Calculated properties

Within DFT-r2SCAN, NiIrCu (space group Cmcm) is found to have a states at the Fermi level of 0.90 per eV per atom.